{"compound": "Y2ScInS6", "space_group": "R3, rhombohedral", "method": "r²SCAN shifted to the HSE06 gap", "ordinary-ray index of refraction at a wavelength of 589 nm": 2.69, "c-axis refractive index at 589 nm": 2.68}
{"compound": "strontium selenite", "space_group": "Pnma, orthorhombic", "method": "r²SCAN shifted to the HSE06 gap", "na(589 nm)": 1.82, "refractive index along the b axis at 589 nm": 1.89, "c-axis refractive index at 589 nm": 1.88}
{"compound": "TiGeVO6", "space_group": "P4_2nm, tetragonal", "method": "r²SCAN+U shifted to the HSE06 gap", "ordinary-ray index of refraction at a wavelength of 589 nm": 2.37, "c-axis refractive index at 589 nm": 2.49}
{"compound": "Cs3Sb2(NO3)3F6", "space_group": "C2/c", "method": "r²SCAN shifted to the HSE06 gap", "principal refractive index at 589 nm (28° from a)": 1.62, "refractive index along the b axis at 589 nm": 1.63, "principal refractive index at 589 nm (axis inclined 27° to c)": 1.70}
{"compound": "zirconium selenite", "space_group": "P-3m1, trigonal", "method": "r²SCAN+rVV10 shifted to the HSE06 gap", "ordinary-ray index of refraction at a wavelength of 589 nm": 2.01, "c-axis refractive index at 589 nm": 1.78}
{"compound": "Li3Y(BO3)2", "space_group": "P2_1/c, monoclinic", "method": "r²SCAN shifted to the HSE06 gap", "refractive index along the b axis at 589 nm": 1.64, "principal refractive index at 589 nm (axis inclined 48° to c)": 1.67, "principal refractive index at 589 nm (22° from a)": 1.68}
{"compound": "Cs2AuHgCl", "space_group": "P4/nmm, tetragonal", "method": "r²SCAN+rVV10 shifted to the HSE06 gap", "ordinary-ray index of refraction at a wavelength of 589 nm": 2.63, "c-axis refractive index at 589 nm": 3.49}
{"compound": "Na3CrCl6", "space_group": "P-31c, trigonal", "method": "r²SCAN+U shifted to the HSE06 gap", "ordinary-ray index of refraction at a wavelength of 589 nm": 1.71, "c-axis refractive index at 589 nm": 1.72}
{"compound": "Bi2CuUS6", "space_group": "R3, rhombohedral", "method": "r²SCAN+rVV10 shifted to the HSE06 gap", "ordinary-ray index of refraction at a wavelength of 589 nm": 3.85, "c-axis refractive index at 589 nm": 3.48}
{"compound": "ZnPtIrO6", "space_group": "P-31c, trigonal", "method": "r²SCAN shifted to the HSE06 gap", "ordinary-ray index of refraction at a wavelength of 589 nm": 2.67, "c-axis refractive index at 589 nm": 1.57}
{"compound": "Rb2LiSrCl5", "space_group": "Cmc2_1, orthorhombic", "method": "r²SCAN+rVV10 shifted to the HSE06 gap", "na(589 nm)": 1.63, "refractive index along the b axis at 589 nm": 1.63, "c-axis refractive index at 589 nm": 1.62}
{"compound": "CsAcTiO4", "space_group": "P2_1/m, monoclinic", "method": "r²SCAN shifted to the HSE06 gap", "refractive index along the b axis at 589 nm": 1.78, "refractive index along c* at a wavelength of 589 nm": 1.80, "na(589 nm)": 1.87}
{"compound": "CuMg2Ta2O8", "space_group": "C2/c, monoclinic", "method": "r²SCAN shifted to the HSE06 gap", "refractive index along the b axis at 589 nm": 1.93, "principal refractive index at 589 nm (32° from a)": 1.94, "principal refractive index at 589 nm (axis inclined 33° to c)": 2.01}
{"compound": "InSnAsSe", "space_group": "P3m1, trigonal", "method": "r²SCAN+rVV10 shifted to the HSE06 gap", "ordinary-ray index of refraction at a wavelength of 589 nm": 3.80, "c-axis refractive index at 589 nm": 3.97}
{"compound": "Pr3OsI3", "space_group": "P2_1/m, monoclinic", "method": "r²SCAN+rVV10 shifted to the HSE06 gap", "principal refractive index at 589 nm (42° from a)": 2.62, "refractive index along the b axis at 589 nm": 3.30, "principal refractive index at 589 nm (axis inclined 38° to c)": 3.63}
{"compound": "FrCaAsO4", "space_group": "P21/m", "method": "r²SCAN shifted to the HSE06 gap", "refractive index along the b axis at 589 nm": 1.69, "principal refractive index at 589 nm (axis inclined 35° to c)": 1.69, "principal refractive index at 589 nm (17° from a)": 1.72}
{"compound": "K3Li2RhF9", "space_group": "P-3m1, trigonal", "method": "r²SCAN shifted to the HSE06 gap", "ordinary-ray index of refraction at a wavelength of 589 nm": 1.74, "c-axis refractive index at 589 nm": 1.61}
{"compound": "In2S5", "space_group": "C2/c, monoclinic", "method": "r²SCAN+rVV10 shifted to the HSE06 gap", "refractive index along the b axis at 589 nm": 2.66, "principal refractive index at 589 nm (49° from a)": 2.84, "principal refractive index at 589 nm (axis inclined 39° to c)": 3.01}
{"compound": "NbVO4", "space_group": "P2_1/c, monoclinic", "method": "r²SCAN+U shifted to the HSE06 gap", "refractive index along the b axis at 589 nm": 2.63, "principal refractive index at 589 nm (42° from a)": 2.64, "principal refractive index at 589 nm (axis inclined 17° to c)": 2.80}
{"compound": "RaAl2O(BO3)2", "space_group": "R32", "method": "r²SCAN shifted to the HSE06 gap", "ordinary-ray index of refraction at a wavelength of 589 nm": 1.57, "c-axis refractive index at 589 nm": 1.52}
{"compound": "gallaborane", "space_group": "C2/c, monoclinic", "method": "r²SCAN+rVV10 shifted to the HSE06 gap", "principal refractive index at 589 nm (axis inclined 11° to c)": 1.71, "refractive index along the b axis at 589 nm": 1.71, "principal refractive index at 589 nm (46° from a)": 1.80}
{"compound": "RbLi3S2", "space_group": "C2/m, monoclinic", "method": "r²SCAN shifted to the HSE06 gap", "refractive index along the b axis at 589 nm": 1.94, "principal refractive index at 589 nm (axis close to the bc-plane normal)": 1.94, "principal refractive index at 589 nm (axis inclined 3° to c)": 1.96}
{"compound": "C13H18O2", "space_group": "P-1, triclinic", "method": "r²SCAN+rVV10 shifted to the HSE06 gap", "index of refraction at 589 nm along a principal axis tilted 29° from b": 1.63, "refractive index at 589 nm nearly normal to the ab plane": 1.67, "principal refractive index at 589 nm (30° from a)": 1.70}
{"compound": "Na3LaNd2Se6", "space_group": "C2/m, monoclinic", "method": "r²SCAN+rVV10 shifted to the HSE06 gap", "refractive index along c* at a wavelength of 589 nm": 2.44, "refractive index along the b axis at 589 nm": 2.61, "na(589 nm)": 2.61}